Simulation summary

Q: What does SevenNet-0 (machine-learned potential) give for Co3Fe2Ni5 in P4/mmm?
A: The softest optical mode frequency at q = 0 (negative if unstable) is 84.32 cm⁻¹.

Q: What does GFN1-xTB (tight binding) give for wurtzite GaAs in P63mc (+0.75% uniaxial strain along [0001])?
A: The softest optical mode frequency at q = 0 (negative if unstable) is 47.86 cm⁻¹.

Task: estimate the DFT (PBE) result for GaAlO3 in R32 (at 2.5 GPa).
Answer: softest optical mode frequency at q = 0 (negative if unstable) 183.2 cm⁻¹

Q: What does DFT (PBEsol) give for HfZrO4 in Cmmm (+0.8% uniaxial strain along [001])?
A: The softest optical mode frequency at q = 0 (negative if unstable) is 108.1 cm⁻¹, the average electronic part of the relative permittivity is 4.948 and the isotropically averaged refractive index n(λ → ∞) is 2.224.

Task: estimate the DFT (r2SCAN) result for InAlSb2 in P3m1.
Answer: softest optical mode frequency at q = 0 (negative if unstable) 40.18 cm⁻¹

Q: What does MACE-MPA-0+D3(BJ) (machine-learned potential) give for CdI2-type hafnium disulfide ((0001) biaxial strain, ε = +1.5%)?
A: The softest optical mode frequency at q = 0 (negative if unstable) is 165.7 cm⁻¹.

Q: What does DFT (PBEsol) give for Zn5SSe2Te2 in R3m?
A: The softest optical mode frequency at q = 0 (negative if unstable) is 32.63 cm⁻¹.

Task: estimate the PBE+D3 result for BiSbSe3 in R3m.
Answer: softest optical mode frequency at q = 0 (negative if unstable) 48.66 cm⁻¹

Task: estimate the PET-OMAD-S (machine-learned potential) result for YAlN2 in P3m1.
Answer: softest optical mode frequency at q = 0 (negative if unstable) 156.1 cm⁻¹

Task: estimate the PET-OMAD-S (machine-learned potential) result for NiCu3 in Pm-3m.
Answer: softest optical mode frequency at q = 0 (negative if unstable) 177.4 cm⁻¹

Task: estimate the DFT (PBE) result for AgLiClBr in P3m1 ((10-10) biaxial strain, ε = +1%).
Answer: softest optical mode frequency at q = 0 (negative if unstable) 39.25 cm⁻¹

Q: What does SevenNet-l3i5 (machine-learned potential) give for ScYTa2O8 in C2?
A: The softest optical mode frequency at q = 0 (negative if unstable) is 99.62 cm⁻¹.